Calculated properties

r²SCAN on HSE06 geometries gives a selenium–gold defect pair (Se_Si–Au_Si) in diamond cubic Si in Fd-3m (charge 0, spin 1/2, about Cs symmetry, nucleus: Si with 4 Si at 2.32 to 2.36 Å, 3.84 Å from the atom with the most spin, mean of 2 alike) (remark: sensitive to the k-mesh) a ∫(ρ↑ − ρ↓) dV over the atom's Voronoi cell of 0.020 electrons.
B3LYP-D4/C-PCM predicts that the transition state in the aqueous oxidation of the Si-H bond of Si(SiH3)3-H (a cluster model of silicon) by H2O2 (3 further explicit waters, etchant at 1 mol/L, one-step oxidation; at this point: Si-O forms, H-O forms, Si-H breaks and O-O breaks) has a distance between the central Si and the leaving H of 1.550 Å, an imaginary frequency magnitude of 555 1/cm, a silicon–oxygen separation along the forming bond of 1.874 Å and an angle between the incoming and leaving groups at the reaction center of 63 degrees.
r²SCAN with HSE06 band edges predicts that As on O's site in α-quartz GeO2 in P3121 (remark: not converged with the cell's size; an unsure finite-size correction; the host's gap may be too narrow; this method missed its lab check) has a trap level E_t − E_v (3+/5+) of 1.63 eV and a trap depth E_c − E_t (3+/5+) of 3.86 eV.
B3LYP-D4/C-PCM with 12 explicit outer waters gives [TaO(C2H4NO2)2(OH)2]⁻ dissolved in water (pentagonal bipyramidal, singlet, ligand bound by 2 amine N and 2 carboxyl O; ligand, in any protonation state: glycinate) a ⟨r(Ta–O_carboxyl)⟩ of 2.125 Å, an average Ta–N(amino) bond distance of 2.314 Å, an average Ta=O bond length of 1.824 Å, an average Ta–OH bond length of 2.057 Å, a no. of H-bonds donated to outer H₂O of 3 and a number of H-bonds accepted from outer-shell waters of 9.
r²SCAN+rVV10 gives the reaction O-H* + O-Si(SiCl3)Cl2* → (O)2Si(SiCl3)Cl* + HCl (later ligand exchange; following O-H* + Si2Cl6 → O-Si(SiCl3)Cl2* + HCl; the grafted Si is bonded to one OH of the surface; SiCl3 = trichlorosilyl) on hydroxylated m-HfO2(-111) (2.3 terminal OH nm⁻², 2.3 bridging OH nm⁻²) (simulation box cross-sectional area: 1.31 nm2) (remark: a surface group had already gained or lost an atom, unlike in the equation; the starting fragment isn't quite the equation's) a vacuum-referenced highest occupied level of the unreacted slab of -7.11 eV, a slab LUMO energy relative to vacuum before the reaction step of -2.56 eV, an E_HOMO (slab, vs. vacuum, after reaction, any gas product removed) of -7.26 eV and an E_LUMO − E_vac of the slab after reaction, with any gaseous byproduct removed of -2.74 eV.
a mean-field microkinetic model on optB88-vdW//rev-vdW-DF2 (worse than guessing on published processes) predicts that thermal-mode ALD of Ni2Al3, step 1 NiCl2, step 2 AlI3, step 3 H2, on the Al-terminated Ni2Al3(10-11) growth surface (doses: 10 Pa for 2 s then 100 Pa for 10 s then 100 Pa for 10 s, with 5 s purges) (remark: this model missed its lab check; growth may be false or begin too cold, as the functionals may put it too far downhill; growth from the precursor alone may be false; unlimited, CVD-like growth from an endless supply of gas, off the film's composition, with solid NiCl2 favoured) has a net growth per cycle (GPC) of Al at 300 °C of 0.00 atoms/nm² and a net growth per cycle (GPC) of Ni at 300 °C of 0.44 atoms/nm².
ωB97M-V//r²SCAN+rVV10 gives WF6 adsorbed on bare C(100)-(2×1), symmetric-dimer reconstruction (coverage 0.99 per nm², reacted: split into WF4 (on C) and 2 × F (on C), 2 W-F bonds opened) (remark: the same calculation in r2SCAN+rVV10 missed its lab check; other products may be lower) an energy change on reactive adsorption of the gas-phase molecule (negative if exothermic) of -2.37 eV.
DFT-r2SCAN gives Ru on Zn's site in wurtzite ZnO in P63mc (net spin 1 μB at charge +3 and 0 μB at charge +2) (remark: one charge would lose its carrier to a band; such barriers missed their lab check, and real ones can be far lower) a classical barrier to hole trapping by the defect in charge state +2, from configuration-coordinate curves of 0.36 eV.
TASK on r²SCAN geometries predicts that Ge (Fd-3m) substitutionally doped with 1.4×10²¹ cm⁻³ V (3.12 at.%) (periodically doped with neutral impurities, r2SCAN cell parameters from before doping, excluding SOC, CB edge read at the L point) (remark: not checked against measurements; the valence band edge is ill-defined) has a mean position of the majority-spin V d resonance in the conduction band with respect to the valence band top of 0.970 eV, a lower band edge of the majority-channel V d resonance in the conduction band with respect to the VBM of 0.59 eV, a majority-spin V d band top in the conduction band, referenced to the valence band maximum of 1.41 eV, a percent occupancy of the majority-spin V d resonant level in the conduction band of 0.0 % and a share on V of the majority-spin V d level in the conduction band of 54 %.
r²SCAN+rVV10 predicts that polar orthorhombic (Pca21) HfO2 with Sr on 3.12% of the cation sites and Ta on 6.25% of the cation sites (zero stress, one Hf29Ta2SrO64 special quasirandom structure (SQS)) has an average Bader charge of Ta of 3.04 e, an average Bader charge of Hf of 2.73 e, an average Bader charge of Sr of 1.59 e and an average Bader charge of O of -1.36 e.
PBEsol on r²SCAN geometries gives Al migration by the vacancy mechanism in RhSi in Pnma (on Si's site, paired with a vacancy of Si, axes b < a < c) (remark: the same calculation in r2SCAN missed its lab check) an activation energy of diffusion at a fixed vacancy concentration of 0.87 eV.
binary-encounter-Bethe (BEB) theory on G0W0 levels//ωB97X-D3(BJ) predicts that gaseous Si(vinyl)Cl3 (name: trichloro(vinyl)silane) (remark: not checked against measurements) has an electron-impact ionisation rate coefficient for Maxwellian electrons at kT = 2 eV of 2.8e-16 m³/s, an electron-impact ionisation rate coefficient for Maxwellian electrons at kT = 3 eV of 2.9e-15 m³/s, an electron-impact ionisation rate coefficient for Maxwellian electrons at kT = 5 eV of 2.2e-14 m³/s and an electron-impact ionisation rate coefficient for Maxwellian electrons at kT = 10 eV of 1.2e-13 m³/s.
DFT-r2SCAN gives vacancy-mediated niobium diffusion in Ni2Si in Pnma (Ni-site species + V_Ni pair, cell setting with b < a < c) (remark: not checked against measurements) an impurity–vacancy binding energy (positive if attractive) of 0.28 eV.
HSE06 on r²SCAN geometries predicts that an In atom (bonded to 6 O; 2.98 Å from the defect) at interstitial H (charge +1; as a hydroxyl; nearest metals In at 2.4 Å, In at 2.4 Å, In at 2.7 Å, Ga at 2.7 Å and Ga at 2.9 Å) in indium gallium oxide (amorphous, 2 In per 1 Ga) (remark: such values missed their lab check, which had only other elements; a learned potential made the glass) has a ¹¹⁵In C_Q of 130 MHz.
DFT-PBEsol gives a 4-atom Mg cluster on monolayer MoTe2 (unreacted with the surface) (remark: the same calculation in r2SCAN+rVV10 missed its lab check) an energy of the heaped or upright form relative to the flat-lying form of 0.27 eV.
DFT-PBEsol predicts that the band of the O-H stretch of OH bonded to Ga and Hf (one mode per cell) at the reacting site after the step O-H* + HfCl4 → O-HfCl3* + HCl on a-InGaZnO4 (6.9 OH/nm²) (computational cell 1.2 nm² in area) (remark: not checked against measurements; one small patch, and a learned potential made the glass; the product may have lower forms) has an out-of-plane IR intensity per cell of 13 km/mol.
PW6B95-D3(BJ)//ωB97X-D3(BJ) predicts that the gas-phase oxidative addition TaHCp2 + CH3OH → TaH2(CH3O)Cp2 (remark: the same calculation in ωB97M-V missed its lab check on transition metals' reaction enthalpies; strong spin-orbit coupling is left out; the path may end in a higher isomer of the product) has a ΔH_rxn at 298 K of -143.6 kJ/mol.
r²SCAN on HSE06 geometries gives Cr on Ti's site in anatase TiO2 in I41/amd (charge +1, spin 1/2, about Cs symmetry, nucleus: Cr with 6 O at 1.63 to 2.07 Å, part of the defect and with the most spin) a ∫(ρ↑ − ρ↓) dV over the atom's Voronoi cell of 1.103 electrons.
harmonic transition-state theory on r²SCAN+rVV10//rev-vdW-DF2 predicts that the reaction Ru(EtCp)2* → Ru(cyclo[C(CH2CH2)CHCHCHCH])(EtCp)* + H* on Ru(10-11) (remark: the same calculation in rev-vdW-DF2 missed its lab check on barriers; an adsorbate's ring lies on the surface, and has nearly left its metal) has a log10 of the backward rate constant in site⁻¹ s⁻¹ at 300 °C and unit coverages of -17.9.
harmonic transition-state theory on optB88-vdW//rev-vdW-DF2 gives the reaction Ti(N(CH3)2)2Cl2* → Ti(N(CH3)2)2Cl* + Cl* on Si-terminated C54-TiSi2(111) precovered with 17.6 Ti per nm² (slab area 1.36 × 10⁻¹⁴ cm² per cell) (remark: the same calculation in rev-vdW-DF2 missed its lab check on clean surfaces' barriers; the program warned about an electronic state; an adsorbed state may be short-lived; it may split as it lands; may be too fast, as any rise to the separated fragments isn't counted) a log10(k_f/s⁻¹) at 200 °C of 11.1, a log10(k_f/s⁻¹) at 300 °C of 11.5 and a log10(k_f/s⁻¹) at 400 °C of 11.8.
r²SCAN+rVV10 predicts that the etch step (*Si)2(*SiH)GeH → the surface without it + GeH2(g) (GeH2 leaving, with its neighbour's H) on Si0.5Ge0.5(100)-(2×1), with one H on each dimer atom (at the Ge that starts bonded to H at 1.54, Si at 2.40, Si at 2.41 and Si at 2.44 Å, whose 2.41 Å bond breaks, whose 2.40 Å bond breaks, whose 2.44 Å bond breaks, 1.22 nm² cell) (remark: this method missed its lab check on desorption; for the first to leave a perfect terrace; one random arrangement of the alloy; other bonds change too) has a ΔE_rxn (to separated products) of 5.90 eV.
r²SCAN+rVV10//rev-vdW-DF2 predicts that the reaction Pt(CH3)2(CO)2* → Pt(CH3)(CO)2* + CH3* on Si-terminated PtSi(011) (axes b < a < c) precovered with 2.5 H per nm² (slab area 1.58 × 10⁻¹⁴ cm² per cell) (remark: the same calculation in rev-vdW-DF2 missed its lab check on clean surfaces' barriers; it may split as it lands) has a transition-state energy relative to the adsorbed reactant of 0.11 eV.
HSE06-D3(BJ)//r²SCAN+rVV10 gives the reaction ZrI2* + F* + SiI4(g) → ZrI3* + SiFI3(g) at a top Zr atom (originally bonded to 6 F) on amorphous ZrF4 model (periodic surface cell, 1.39 nm² in area) (remark: not checked against measurements; one site of one small amorphous model) a ligand uptake energy (negative = exothermic) of 0.57 eV.
r²SCAN+rVV10 gives Nb_4 cluster on the bare TiN(111) surface with Ti as the outermost layer (lowest-energy geometry found, no chemical reaction with the support) (remark: this method missed its lab check; the program warned about an electronic state; the slab's magnetism may be an artefact) a cluster binding energy per atom vs. separated adatoms on the surface (positive = bound) of 0.57 eV and a reaction energy for cluster(N) → cluster(N−1) + isolated adatom, all adsorbed of 0.97 eV.